Task: estimate the DD-PBE0 result for interstitial H in amorphous In-Hf oxide (In:Hf = 5:1) (Fermi level at the conduction band minimum, against ½H2) (remark: a learned potential made the glass; not checked against measurements; some of its traps are shallow in r2SCAN, and may ionise in a larger cell).
Answer: SD of E_form over sites (charge state -1) 0.50 eV